crystal; space group; functional; remark; result
triclinic Ga2Al3SI9; P1; r2SCAN meta-GGA; -; computed band gap 3.65 eV
tetragonal Nb5TlPb2Te2; P4/mmm; r2SCAN+rVV10; -; "elastic shear modulus 18 GPa; elastic modulus 48 GPa"
tetragonal CuGa2Al2; I4/mmm; vdW-DF-cx; -; "ρ 5.54 g/cm3; decomposition energy (negative if stable) 102 meV atom⁻¹; N(EF) 0.33 per eV per atom"
tetragonal CaPrCo4P4; P4/mmm; r2SCAN meta-GGA; 4f moments left out; total magnetic moment per atom 0.32 μB per atom
trigonal Tl2VO4; P-3m1; r2SCAN+U; -; cell volume per atom 16.6 A^3/atom
orthorhombic Ta3N(103) surface; Immm; r2SCAN+rVV10; -; WF 4.01 eV
cubic K12WO6; Im-3m; r2SCAN meta-GGA; -; computed band gap 0.00 eV
tetragonal NbV2Si(001) surface; P4_2/mmc; r2SCAN meta-GGA; -; surface energy γ 2.23 J/m2